Calculated properties

Calculations on Zn–O bond scission in Zn(OH)(H2O)2–OGa(OH)2(H2O) by the HF2⁻ ion in water (cluster model of In-, Ga-, Zn- or Sn-based oxides like IGZO or ITO) (explicit solvation by 3 further H2O, 1 mol dm⁻³ etchant, mechanism in which the metal first coordinates the new ligand) with LC-ωPBE-D3(BJ)/SMD//B3LYP-D4 (remark: this method missed its lab check; includes the metal's uptake of water; the metal may hold too few waters; forms with a further bridge, which can be much lower, were left out) yield a Gibbs energy of the reactant complex relative to the separated reactants (25 °C) of -6.9 kJ/mol, a Gibbs energy of the first transition state relative to the separated reactants (Zn-F forms, 25 °C) of 7.0 kJ/mol, a Gibbs energy of the first intermediate relative to the separated reactants (with the bond whole and a new group other than water on the metal, 25 °C) of -14.8 kJ/mol, a Gibbs energy of the second transition state relative to the separated reactants (Zn-F forms, 25 °C) of 3.7 kJ/mol, a Gibbs energy of the second intermediate relative to the separated reactants (with the bond whole and a new group other than water on the metal, 25 °C) of -13.2 kJ/mol and a Gibbs energy of the third transition state relative to the separated reactants (Zn-O breaks, 25 °C) of 2.8 kJ/mol. With r2SCAN+rVV10, we obtain for HBr precursor or reactant on an unpassivated monoclinic ZrO2(-111) surface (molecular adsorption, coverage 0.75 nm⁻²) (remark: not checked against measurements; at best metastable, as a reacted form is lower in r2SCAN+rVV10) an adsorption energy (negative if bound) of -0.47 eV. With HISS, we obtain for a Sb-for-N substitution in α-gallium mononitride (net magnetization 1 μB (q = +1), 0 μB (q = 0)) (remark: such values missed their lab check) a relaxation energy (charge +1, from the geometry of charge 0) of 0.53 eV, a Huang Rhys factor (charge +1, from the geometry of charge 0) of 12, an effective phonon energy (charge +1, along the +1/0 configuration coordinate) of 38 meV, a relaxation energy (charge 0, from the geometry of charge +1) of 0.59 eV, a Huang Rhys factor (charge 0, from the geometry of charge +1) of 12 and an effective phonon energy (charge 0, along the +1/0 configuration coordinate) of 42 meV. With transition-state theory with Eckart tunneling on PW6B95-D3(BJ)//ωB97X-D3(BJ), we obtain for the gas-phase reaction C6H5NH2 + Si(OCH3)(OSiH3)3 → CH3OH + Si(OSiH3)3(NHC6H5) (second reactant: a molecular model of a methoxy group; surface modeled: silica) (remark: not checked against measurements) a log10 of the rate constant in cm³ molecule⁻¹ s⁻¹ (100 °C, high-pressure limit) of -36.0, a log10 of the rate constant in cm³ molecule⁻¹ s⁻¹ (200 °C, high-pressure limit) of -32.2, a log10 of the rate constant in cm³ molecule⁻¹ s⁻¹ (300 °C, high-pressure limit) of -29.7 and a log10 of the rate constant in cm³ molecule⁻¹ s⁻¹ (400 °C, high-pressure limit) of -27.9. Calculations on SiCl2I2 adsorbed on the Si-terminated NbSi2(10-12) surface with rev-vdW-DF2 yield a shortest bond from adsorbate I to surface Nb of 3.04 Å, a Cl-Si bond length within the adsorbate of 2.05 Å and a longest Si-I bond length within the adsorbate of 2.52 Å. With r2SCAN+rVV10, we obtain for the reaction MoO2Cl2 → MoO2Cl* + Cl* at a full inhibitor layer of butylphosphonic acid (bound by BuPO3H2 + OH* → PC4H10O3* + H2O; 3.3 per nm²), less one molecule per cell, on amorphous HfO2 with 6.7 OH per nm² (1.19 nm² cell) (remark: one patch of a glass that a learned potential made) a Bader charge of the reacting O atom at the transition state of -1.28 e, a Bader charge of the reacting Hf atom at the transition state of 2.69 e, a Bader charge of the reacting Mo atom at the transition state of 2.60 e and a Bader charge of the reacting Cl atom at the transition state of -0.69 e. Calculations on the SiF3* → SiF2* + F* step on the Si-terminated RhSi(011) slab (MnP prototype, axes b < a < c) with rev-vdW-DF2 yield a Si-F distance in the transition state (breaking bond) of 1.95 Å, a magnitude of the transition state's imaginary frequency (rigid slab) of 25 cm-1, a net Bader charge on the adsorbate in the transition state of -0.33 e and a zero-point correction to the forward barrier of -0.03 eV. Calculations on an unsupported (11-20) slab of corundum-type α-Ga2O3 (space group R-3c) containing 5 cation layers (indices in the a, b, c = 5.0, 5.0, 13.4 Å setting, adsorbate-free) with one-shot HSE06 on r2SCAN+rVV10 orbitals and geometries (remark: this method missed its lab check; the k-mesh can miss a band edge) yield an ionisation energy (from the bulk band edge, mean of both faces) of 9.16 eV. With HSE, we obtain for an O vacancy near the interface of Si4O5N2 on Si(001) (2.7 Å into the amorphous Si4O5N2 from interface 2, at a site bonded to 2 Si, Fermi level at the VBM of Si, against O2 molecules) (remark: one site in one model; not checked against measurements) a formation energy (charge +1) of 6.47 eV and a formation energy (charge 0) of 5.87 eV. Calculations on the gas-phase dissociation BMe2⁻ → BMe + CH3⁻ with ωB97M-V//ωB97X-D3(BJ) (remark: not checked against measurements) yield a dissociation energy at 0 K of 3.12 eV. Calculations on an Ir-for-Ge substitution in GeSi3 [P-4m2, #115] (ordered compound, μi set to the pure elements) with HSE (remark: a hybrid suits this metal reservoir poorly; not checked against measurements) yield a formation energy with Fermi level in mid gap of 0.48 eV, a most stable charge with Fermi level in mid gap of 0.00 e, a formation energy with Fermi level at valence band top (charge +1) of 0.04 eV, a formation energy with Fermi level at valence band top (charge 0) of 0.48 eV and a formation energy with Fermi level at valence band top (charge -1) of 1.24 eV. With B2GP-PLYP-D3(BJ)//ωB97X-D3(BJ), we obtain for gaseous GeMe(NH2) (name: amido(methyl)germanium) (remark: not checked against measurements) a vertical ionization energy of 8.51 eV and an adiabatic ionization energy of 8.12 eV. With harmonic transition-state theory on optB88-vdW//rev-vdW-DF2, we obtain for the reaction Si(CH3)(N(C(CH3)(NCH(CH3)2))(CH(CH3)2))* → iPr-amd* + SiCH3* on Co(0001) (iPr-amd: N,N'-diisopropylacetamidinate) (remark: the same calculation in rev-vdW-DF2 missed its lab check on barriers) a log10 of the forward rate constant in s⁻¹ (200 °C) of 9.5, a log10 of the forward rate constant in s⁻¹ (300 °C) of 10.0, a log10 of the forward rate constant in s⁻¹ (400 °C) of 10.4 and a log10 of the backward rate constant in s⁻¹ (300 °C, per site at unit coverages) of 7.5. Calculations on Cu(CF3C(O)CC(CF3)O)(vtms) adsorbed on Cu(111) (vtms: vinyltrimethylsilane, SiC5H12) with rev-vdW-DF2 (remark: some starts fell apart, so it may be short-lived) yield a shortest bond from adsorbate Cu to surface Cu of 2.46 Å, a shortest bond from adsorbate O to surface Cu of 2.01 Å, a shortest bond from adsorbate C to surface Cu of 2.10 Å, a longest Cu-C bond length within the adsorbate of 2.08 Å, a longest C-C bond length within the adsorbate of 1.55 Å and a longest C-Si bond length within the adsorbate of 1.90 Å. Calculations on a substitutional C atom next to H at an interstitial site in diamond cubic elemental silicon (charge 0, C3v symmetry, atom: the defect's C, with 1 H and 3 Si as neighbours) with r²SCAN yield an on-site force constant (stiffest axis, with all other atoms held) of 30.7 eV/Å², an on-site force constant (middle axis, with all other atoms held) of 16.8 eV/Å² and an on-site force constant (softest axis, with all other atoms held) of 16.5 eV/Å². Calculations on the reaction GeF3Br(g) + e⁻ → GeF3⁻(g) + Br(g) with CCSD(T)//ωB97X-D3(BJ) (remark: not checked against measurements) yield a thermochemical threshold energy at 0 K of -0.31 eV.